| Crystal | Theory | Remark | Activation enthalpy at 298 K (from separated reactants, triplet path) [kJ/mol] |
|---|---|---|---|
| RhCl3 + NH3 → RhH(NH2)Cl3 (gas phase, oxidative addition) | ωB97M-V//ωB97X-D3(BJ) | this method missed its lab check on activation energies; a ground state's spin is unsure | 75.6 |